DFT results

We ran PBEsol on SnGeSi2O8 (space group Immm) and found that its hole mass (harmonic mean over directions) is 1.311 m_e, its shear modulus (Hill average) is 140.3 GPa, its Young's modulus (Hill average) is 354.2 GPa, its Poisson's ratio (Hill average) is 0.262 and its longitudinal speed of sound in a polycrystal is 8.826 km/s.